Calculated properties

Within PBEsol against the same mixture relaxed again, TiNb7N12 (titanium niobium nitride) [Pm] (compare: mixture) is found to have a PBEsol energy relative to the mixture of competing phases of 51 meV per atom. Within PBEsol against the same mixture relaxed again, LaCeO2 (lanthanum cerium oxide) [P-6m2] (compare: mixture) is found to have a PBEsol energy relative to the mixture of competing phases of 163 meV per atom. CuMg4O5 (copper magnesium oxide) [Pnnm] (compare: mixture) was studied in PBEsol against the same mixture relaxed again, where its PBEsol energy relative to the mixture of competing phases equals 43 meV per atom. Within PBEsol against the same mixture relaxed again, Cu3VO4 (copper vanadium oxide) [I-42m] (compare: mixture) is found to have a PBEsol energy relative to the mixture of competing phases of 44 meV per atom.